Within DFT-PBEsol, ordered Ga0.2Al0.8As0.2Sb0.8 (R3m) ((0001) biaxial strain, ε = +3%) is found to have a lattice constant a of 4.420 angstrom, a c of 51.61 angstrom, a mass per unit volume of 4.220 g/cm^3, a mean nearest-neighbour distance of 2.623 angstrom, a d_min(Al–first shell) of 2.461 angstrom and a maximum first-shell bond length around aluminum of 2.691 angstrom.

hexagonal MoP ((11-20) biaxial strain, ε = -3%) was studied in DFT-PBEsol, where its average DOS within approximately ±0.2 eV of the Fermi level equals 0.409 states/eV per atom, its mean carrier speed at the Fermi energy equals 5.991 10⁵ m/s, its strain-induced change in total energy equals 38.84 meV/atom and its ⟨σ_∥⟩ (tension positive) equals -14.75 GPa.

Within SevenNet-l3i5 (machine-learned potential), ordered Hf0.5Ti1.5RuPtSb2 (C2) is found to have an atomic volume of 20.3 A^3/atom.

Within r2SCAN+D3(BJ), SbNSe (P21/c) (remark: doubtful: it relaxed to a cell whose proportions differ from the given one's by over 8%) is found to have an atomic volume of 32.5 A^3/atom.

InTlAl3Sb5 (Imm2) was studied in DFT-PBEsol (remark: doubtful: the gap is so narrow that the bands may be inverted), where its directional harmonic mean hole mass ⟨1/m_h*⟩⁻¹ equals 0.050 m0.

Ga (P-1) was studied in DFT-PBEsol (remark: doubtful), where its lattice constant a equals 2.787 angstrom and its length of lattice vector b equals 4.163 angstrom.

Within r2SCAN-L, Sc2ZnO4 (R3m) is found to have a formation enthalpy of -3.03 eV per atom.

Within vdW-DF2, TaCu2Al3 (P4/mmm) is found to have a calculated E_g of 0.00 eV.

Hg3SSe2 (Cc) was studied in optB88-vdW, where its formation enthalpy equals -0.32 eV per atom.

Na2ZnSiS2Se2 (Fmm2) ((010) biaxial strain, ε = +1.2%) was studied in PET-OMAD-S (machine-learned potential), where its atomic volume equals 24.4 A^3/atom.

Within SevenNet-l3i5 (machine-learned potential), ordered Cd0.2Zn0.8Te (R3m) is found to have an atomic volume of 30.9 A^3/atom.

Within optB88-vdW, ordered Sn0.4Si0.4Ge0.2 (R3m) (-1.6% [0001] uniaxial strain) is found to have an atomic volume of 27.1 A^3/atom.

Ga3P3Te4Se2 (P-1) was studied in DFT (LDA), where its atomic volume equals 22.2 A^3/atom.

Al4PAs3 (P-4m2) was studied in DFT-PBEsol, where its ε(0) equals 11.3.

Within DFT-HSE06, ordered In0.25Al0.75P0.75As0.25 (P3m1) is found to have a formation enthalpy of -0.58 eV per atom.

MgCd2Se3 (Cmc2_1) was studied in MGGAC, where its calculated E_g equals 2.59 eV.

Within GFN1-xTB (tight binding), ordered Si0.5Ge0.5 (P6_3mc) ((10-10) biaxial strain, ε = +1%) is found to have an atomic volume of 23.4 A^3/atom.

Within DFT-PBEsol, LaPdGe2Si (I4mm) is found to have a lowest zone-centre optic mode frequency (negative when imaginary) of 98.83 cm⁻¹, an ab-plane electron-phonon resistivity at 300 K of 12.29 μΩ·cm, a phonon-limited resistivity along the c axis at 300 K of 40.08 μΩ·cm, an electron-phonon mass enhancement parameter λ of 0.313 and a mean free path l_e of conduction electrons at 300 K of 11.79 nm.

GaAlPBi (P3m1) (keeping the GaAlPSb lattice) was studied in DFT (LDA), where its average DOS within approximately ±0.2 eV of the Fermi level equals 0.139 states/eV per atom.

Y4BNS2 (P2/m) was studied in DFT-r2SCAN, where its average DOS within approximately ±0.2 eV of the Fermi level equals 0.170 states/eV per atom.

Within DFT (LDA), Cs4ZnP2 (R-3m) is found to have a Debye temperature from elastic constants of 130.3 K.

Within DFT-PBEsol, cubic Laves phase SrPd2 (Fd-3m) is found to have an intrinsic resistivity at 300 K of 24.8 μΩ·cm.

Within HSE06+D3(BJ), γ-InSe (R3m) (-1.5% [1-100] uniaxial strain) is found to have a calculated lowest direct band-gap energy E_dir of 1.254 eV. As measured, unstrained InSe (rhombohedral, R3m) has a smallest direct gap of 1.35 eV.

Within optB88-vdW, marcasite-type RuN2 (pressure: 9 GPa) is found to have an atomic volume of 8.9 A^3/atom.